First-principles data

| formula | space group | system | functional | remark | result |
|---|---|---|---|---|---|
| alpha-P3N5 | C2/c | C on N's site, site 8f at 0.14 0.36 0.9 | r2SCAN with HSE06 band edges | - | unpaired electrons (charge +1) 0.00; unpaired electrons (charge 0) 1; unpaired electrons (charge -1) 0.00 |
| BaAl4S7 | Pmn21 | Mg on Al's site, site 4b at 0.25 0.18 0.42 | r2SCAN with HSE06 band edges | further charges may be stable | unpaired electrons (charge 0) 1; unpaired electrons (charge -1) 0.00 |
| TiSn7O16 | Immm | Sn_i defect | r2SCAN with HSE06 band edges | further charges may be stable | unpaired electrons (charge +4) 0.00; unpaired electrons (charge +3) 1 |
| BaSO4 (barium sulfate) | Pnma | v_O defect, 8d: 0.08, 0.03, 0.81 | r2SCAN with HSE06 band edges | - | unpaired electrons (charge +2) 0.00; unpaired electrons (charge +1) 1; unpaired electrons (charge 0) 0.00 |